First-principles data

## Au$_3$GeSb in C2/m
DFT (r2SCAN) results
⟨q$_{Bader}$⟩(Au): -0.36 e
⟨q$_{Bader}$⟩(Ge): 0.59 e
⟨q$_{Bader}$⟩(Sb): 0.48 e

## SnAlCu$_2$La in P4/nmm
DFT (r2SCAN) results
number of electrons in occupied 3p states per Al atom: 2.4
E$_F$-referenced center of mass of the occupied Al 3p partial DOS: -2.61 eV
number of electrons in occupied 5s states per Sn atom: 1.4
E$_F$-referenced center of mass of the occupied Sn 5s partial DOS: -7.61 eV
number of electrons in occupied 5p states per Sn atom: 3.1
E$_F$-referenced center of mass of the occupied Sn 5p partial DOS: -2.57 eV